Q: What does DFT-PBEsol give for wurtzite GaN with 4.17% of the anions replaced by P (unstrained single-domain Ga48P2N46 supercell) (remark: not checked against measurements)?
A: The elastic constant C11 is 329 GPa, the elastic constant C12 is 123 GPa, the elastic constant C13 is 89 GPa, the elastic constant C33 is 367 GPa and the elastic constant C44 is 87 GPa.

Q: What does r2SCAN+rVV10 give for calcium-doped HfO2 in the polar Pca2_1 phase, Ca on 3.12% of cation sites with compensating V_O on 1.56% of O sites ((111)-oriented film, ε = -2% (biaxial), one Hf31CaO63 special quasirandom structure, monodomain, x1 along the long cell axis, x3 along P referenced to fluorite) (remark: not checked against measurements)?
A: The elastic constant C11 is 440 GPa, the elastic constant C22 is 414 GPa, the elastic constant C33 is 400 GPa, the elastic constant C23 is 140 GPa, the elastic constant C13 is 142 GPa and the elastic constant C12 is 181 GPa.

Q: What does DFT-PBEsol give for wurtzite GaN with Ca on 4.17% of the cation sites and Si on 4.17% of the cation sites (stress-free, one quasi-random Ga44Ca2Si2N48 cell, single domain) (remark: not checked against measurements)?
A: The elastic constant C11 is 325 GPa, the elastic constant C12 is 125 GPa, the elastic constant C13 is 97 GPa, the elastic constant C33 is 356 GPa and the elastic constant C44 is 86 GPa.

Task: estimate the DFT-PBEsol result for polar orthorhombic HfO2 (space group Pca2₁) (coherently strained (011) film, 0% biaxial, single ferroelectric domain, 1-axis long, 3-axis parallel to the fluorite-referenced polarization) (remark: not checked against measurements).
Answer: elastic constant C11 396 GPa, elastic constant C22 400 GPa, elastic constant C33 390 GPa, elastic constant C23 132 GPa, elastic constant C13 120 GPa and elastic constant C12 155 GPa

Q: What does DFT (LDA) give for wurtzite ZnO co-doped with Na (4.17% of cation sites) and Ga (4.17% of cation sites) (zero external stress, random alloy modelled by one Zn44Na2Ga2O48 SQS, no domain walls) (remark: not checked against measurements)?
A: The elastic constant C11 is 213 GPa, the elastic constant C12 is 133 GPa, the elastic constant C13 is 118 GPa, the elastic constant C33 is 225 GPa and the elastic constant C44 is 37 GPa.

Q: What does DFT-HSE06 give for wurtzite AlN with Ca on 25% of the cation sites and Zr on 25% of the cation sites (stress-free, one quasi-random Al24Ca12Zr12N48 cell, single domain) (remark: not checked against measurements)?
A: The elastic constant C11 is 223 GPa, the elastic constant C12 is 127 GPa, the elastic constant C13 is 103 GPa, the elastic constant C33 is 141 GPa and the elastic constant C44 is 78 GPa.

Task: estimate the DFT (LDA) result for HfO2 in the polar orthorhombic Pca2_1 structure with La replacing 3.12% and Al replacing 3.12% of the cations, charge-balanced by vacancies on 1.56% of the O sites (fully relaxed, one Hf30LaAlO63 special quasirandom structure (SQS), single-domain, x_1 along the long axis and x_3 along P, with P referenced to fluorite) (remark: not checked against measurements).
Answer: elastic constant C11 383 GPa, elastic constant C22 366 GPa, elastic constant C33 353 GPa, elastic constant C23 115 GPa, elastic constant C13 111 GPa and elastic constant C12 149 GPa

Q: What does DFT-HSE06 give for ZrO2 (polar orthorhombic, Pca2_1) with Al on 6.25% of cation sites and O-site vacancies of which 1.56% of O sites are compensating and 1.56% uncompensated (fully relaxed, one Zr30Al2O62 special quasirandom structure (SQS), single-domain, x_1 along the long axis and x_3 along P, with P referenced to fluorite) (remark: not checked against measurements)?
A: The elastic constant C11 is 308 GPa, the elastic constant C22 is 385 GPa, the elastic constant C33 is 388 GPa, the elastic constant C23 is 129 GPa, the elastic constant C13 is 91 GPa and the elastic constant C12 is 120 GPa.

Q: What does DFT (LDA) give for wurtzite AlN with Zn on 16.7% of the cation sites and Ti on 16.7% of the cation sites (stress-free, one quasi-random Al32Zn8Ti8N48 cell, single domain) (remark: not checked against measurements)?
A: The elastic constant C11 is 336 GPa, the elastic constant C12 is 149 GPa, the elastic constant C13 is 130 GPa, the elastic constant C33 is 286 GPa and the elastic constant C44 is 92 GPa.

Task: estimate the DFT-r2SCAN result for wurtzite AlN with Mg on 8.33% of the cation sites and Zr on 8.33% of the cation sites ((0001) film at +3% biaxial strain, one quasi-random Al40Mg4Zr4N48 cell, single domain) (remark: not checked against measurements).
Answer: elastic constant C11 309 GPa, elastic constant C12 104 GPa, elastic constant C13 110 GPa, elastic constant C33 218 GPa and elastic constant C44 122 GPa

Task: estimate the r2SCAN+rVV10 result for AlN (wurtzite), B content 25% of cation sites (zero external stress, random alloy modelled by one Al36B12N48 SQS, no domain walls) (remark: not checked against measurements).
Answer: elastic constant C11 454 GPa, elastic constant C12 152 GPa, elastic constant C13 120 GPa, elastic constant C33 406 GPa and elastic constant C44 136 GPa

Q: What does DFT-HSE06 give for wurtzite-type GaN containing Ge at 18.8% of cation sites and charge-balancing cation vacancies at 6.25% of cation sites (zero external stress, random alloy modelled by one Ga36Ge9N48 SQS, no domain walls) (remark: not checked against measurements)?
A: The elastic constant C11 is 330 GPa, the elastic constant C12 is 116 GPa, the elastic constant C13 is 85 GPa, the elastic constant C33 is 355 GPa and the elastic constant C44 is 92 GPa.

Q: What does r2SCAN+rVV10 give for wurtzite-type ZnO containing Ge at 4.17% of cation sites and charge-balancing cation vacancies at 4.17% of cation sites (zero external stress, random alloy modelled by one Zn44Ge2O48 SQS, no domain walls) (remark: not checked against measurements)?
A: The elastic constant C11 is 182 GPa, the elastic constant C12 is 111 GPa, the elastic constant C13 is 98 GPa, the elastic constant C33 is 192 GPa and the elastic constant C44 is 34 GPa.

Q: What does DFT-PBEsol give for ZrO2 (polar orthorhombic, No. 29) doped with Gd and Ta on 3.12% and 3.12% of the cation sites respectively (fully relaxed, one Zr30GdTaO64 special quasirandom structure (SQS), single-domain, x_1 along the long axis and x_3 along P, with P referenced to fluorite) (remark: not checked against measurements)?
A: The elastic constant C11 is 356 GPa, the elastic constant C22 is 371 GPa, the elastic constant C33 is 357 GPa, the elastic constant C23 is 124 GPa, the elastic constant C13 is 110 GPa and the elastic constant C12 is 143 GPa.

Q: What does DFT (LDA) give for ZrO2:Ge (Pca2₁, Ge on 6.25% of cation sites) ((001)-oriented film, ε = -3% (biaxial), one Zr30Ge2O64 special quasirandom structure, monodomain, x1 along the long cell axis, x3 along P referenced to fluorite) (remark: not checked against measurements)?
A: The elastic constant C11 is 455 GPa, the elastic constant C22 is 386 GPa, the elastic constant C33 is 429 GPa, the elastic constant C23 is 161 GPa, the elastic constant C13 is 151 GPa and the elastic constant C12 is 218 GPa.

Q: What does DFT-r2SCAN give for yttrium-doped Hf0.5Zr0.5O2 in the polar Pca2_1 phase, Y on 12.5% of cation sites with compensating V_O on 3.12% of O sites ((001)-oriented film, ε = 0% (biaxial), one Hf14Zr14Y4O62 special quasirandom structure, monodomain, x1 along the long cell axis, x3 along P referenced to fluorite) (remark: not checked against measurements)?
A: The elastic constant C11 is 325 GPa, the elastic constant C22 is 376 GPa, the elastic constant C33 is 382 GPa, the elastic constant C23 is 130 GPa, the elastic constant C13 is 108 GPa and the elastic constant C12 is 137 GPa.

Q: What does DFT-r2SCAN give for wurtzite-type Al0.75Sc0.25N containing Ge at 12.5% of cation sites and charge-balancing cation vacancies at 4.17% of cation sites (zero external stress, random alloy modelled by one Al28Sc12Ge6N48 SQS, no domain walls) (remark: not checked against measurements)?
A: The elastic constant C11 is 304 GPa, the elastic constant C12 is 132 GPa, the elastic constant C13 is 105 GPa, the elastic constant C33 is 241 GPa and the elastic constant C44 is 95 GPa.

Q: What does DFT (LDA) give for wurtzite GaN co-doped with Mg (12.5% of cation sites) and Ge (12.5% of cation sites) (zero external stress, random alloy modelled by one Ga36Mg6Ge6N48 SQS, no domain walls) (remark: not checked against measurements)?
A: The elastic constant C11 is 337 GPa, the elastic constant C12 is 130 GPa, the elastic constant C13 is 98 GPa, the elastic constant C33 is 362 GPa and the elastic constant C44 is 89 GPa.

Task: estimate the DFT (LDA) result for calcium-doped Hf0.5Zr0.5O2 in the polar Pca2_1 phase, Ca on 6.25% of cation sites with compensating V_O on 3.12% of O sites ((111)-oriented film, ε = -2% (biaxial), one Hf15Zr15Ca2O62 special quasirandom structure, monodomain, x1 along the long cell axis, x3 along P referenced to fluorite) (remark: not checked against measurements).
Answer: elastic constant C11 404 GPa, elastic constant C22 383 GPa, elastic constant C33 379 GPa, elastic constant C23 137 GPa, elastic constant C13 155 GPa and elastic constant C12 186 GPa

Task: estimate the r2SCAN+rVV10 result for ZrO2 (polar orthorhombic, No. 29) doped with Al and Ta on 12.5% and 12.5% of the cation sites respectively (fully relaxed, one Zr24Al4Ta4O64 special quasirandom structure (SQS), single-domain, x_1 along the long axis and x_3 along P, with P referenced to fluorite) (remark: not checked against measurements).
Answer: elastic constant C11 243 GPa, elastic constant C22 360 GPa, elastic constant C33 351 GPa, elastic constant C23 122 GPa, elastic constant C13 59 GPa and elastic constant C12 95 GPa

Q: What does r2SCAN+rVV10 give for HfO2 (polar orthorhombic, No. 29) doped with La and Ta on 6.25% and 6.25% of the cation sites respectively ((001)-oriented film, ε = 0% (biaxial), one Hf28La2Ta2O64 special quasirandom structure, monodomain, x1 along the long cell axis, x3 along P referenced to fluorite) (remark: not checked against measurements)?
A: The elastic constant C11 is 372 GPa, the elastic constant C22 is 401 GPa, the elastic constant C33 is 382 GPa, the elastic constant C23 is 136 GPa, the elastic constant C13 is 113 GPa and the elastic constant C12 is 149 GPa.

Task: estimate the r2SCAN+rVV10 result for wurtzite AlN co-doped with Zn (16.7% of cation sites) and V (8.33% of cation sites) (zero external stress, random alloy modelled by one Al36Zn8V4N48 SQS, no domain walls) (remark: not checked against measurements; the gap is narrow, which makes responses unsure).
Answer: elastic constant C11 354 GPa, elastic constant C12 138 GPa, elastic constant C13 111 GPa, elastic constant C33 340 GPa and elastic constant C44 100 GPa

Task: estimate the DFT-HSE06 result for polar orthorhombic (Pca21) HfO2 with Al on 12.5% of the cation sites and compensating vacancies on 3.12% of the O sites, with the dopants clustered on neighbouring sites (stress-free, Hf28Al4O62 cell, single domain, axis 1 the long one and 3 along the polarization as counted from fluorite) (remark: not checked against measurements).
Answer: elastic constant C11 289 GPa, elastic constant C22 377 GPa, elastic constant C33 369 GPa, elastic constant C23 122 GPa, elastic constant C13 75 GPa and elastic constant C12 121 GPa

Task: estimate the DFT-PBEsol result for wurtzite AlN with Sc on 33.3% of the cation sites ((0001) film at -3% biaxial strain, one quasi-random Al32Sc16N48 cell, single domain) (remark: not checked against measurements).
Answer: elastic constant C11 319 GPa, elastic constant C12 165 GPa, elastic constant C13 137 GPa, elastic constant C33 271 GPa and elastic constant C44 73 GPa

Q: What does r2SCAN+rVV10 give for polar orthorhombic (Pca21) ZrO2 with Ce on 6.25% of the cation sites ((111) film at 0% biaxial strain, one quasi-random Zr30Ce2O64 cell, single domain, axis 1 the long one and 3 along the polarization as counted from fluorite) (remark: not checked against measurements)?
A: The elastic constant C11 is 362 GPa, the elastic constant C22 is 382 GPa, the elastic constant C33 is 369 GPa, the elastic constant C23 is 128 GPa, the elastic constant C13 is 111 GPa and the elastic constant C12 is 145 GPa.

Task: estimate the r2SCAN+rVV10 result for polar orthorhombic (Pca21) Hf0.5Zr0.5O2 with Gd on 6.25% of the cation sites and F on 3.12% of the anion sites (stress-free, one quasi-random Hf15Zr15Gd2O62F2 cell, single domain, axis 1 the long one and 3 along the polarization as counted from fluorite) (remark: not checked against measurements).
Answer: elastic constant C11 375 GPa, elastic constant C22 388 GPa, elastic constant C33 376 GPa, elastic constant C23 129 GPa, elastic constant C13 113 GPa and elastic constant C12 149 GPa

Q: What does r2SCAN+rVV10 give for wurtzite AlN with C and O substituting for 4.17% and 4.17% of the anions, respectively (unstrained single-domain Al48C2N44O2 supercell) (remark: not checked against measurements)?
A: The elastic constant C11 is 398 GPa, the elastic constant C12 is 139 GPa, the elastic constant C13 is 107 GPa, the elastic constant C33 is 365 GPa and the elastic constant C44 is 120 GPa.

Q: What does DFT-HSE06 give for wurtzite AlN with Mg on 8.33% of the cation sites and O on 8.33% of the anion sites (zero external stress, random alloy modelled by one Al44Mg4N44O4 SQS, no domain walls) (remark: not checked against measurements)?
A: The elastic constant C11 is 379 GPa, the elastic constant C12 is 137 GPa, the elastic constant C13 is 110 GPa, the elastic constant C33 is 345 GPa and the elastic constant C44 is 115 GPa.

Task: estimate the r2SCAN+rVV10 result for GaN (wurtzite), Lu content 50% of cation sites (zero external stress, random alloy modelled by one Ga24Lu24N48 SQS, no domain walls) (remark: not checked against measurements).
Answer: elastic constant C11 230 GPa, elastic constant C12 135 GPa, elastic constant C13 124 GPa, elastic constant C33 167 GPa and elastic constant C44 73 GPa

Task: estimate the DFT-r2SCAN result for HfO2 in the polar orthorhombic Pca2_1 structure with La replacing 6.25% and Ce replacing 3.12% of the cations, charge-balanced by vacancies on 1.56% of the O sites (fully relaxed, one Hf29La2CeO63 special quasirandom structure (SQS), single-domain, x_1 along the long axis and x_3 along P, with P referenced to fluorite) (remark: not checked against measurements).
Answer: elastic constant C11 338 GPa, elastic constant C22 372 GPa, elastic constant C33 378 GPa, elastic constant C23 128 GPa, elastic constant C13 105 GPa and elastic constant C12 130 GPa

Task: estimate the r2SCAN+rVV10 result for magnesium-doped ZrO2 in the polar Pca2_1 phase, Mg on 3.12% of cation sites with compensating V_O on 1.56% of O sites (fully relaxed, one Zr31MgO63 special quasirandom structure (SQS), single-domain, x_1 along the long axis and x_3 along P, with P referenced to fluorite) (remark: not checked against measurements).
Answer: elastic constant C11 357 GPa, elastic constant C22 375 GPa, elastic constant C33 374 GPa, elastic constant C23 124 GPa, elastic constant C13 107 GPa and elastic constant C12 139 GPa

Q: What does DFT (LDA) give for Al0.67Sc0.33N (wurtzite), La content 8.33% of cation sites ((0001)-oriented film at -1% biaxial strain, single Al28Sc16La4N48 special quasirandom structure, monodomain) (remark: not checked against measurements)?
A: The elastic constant C11 is 256 GPa, the elastic constant C12 is 147 GPa, the elastic constant C13 is 127 GPa, the elastic constant C33 is 218 GPa and the elastic constant C44 is 73 GPa.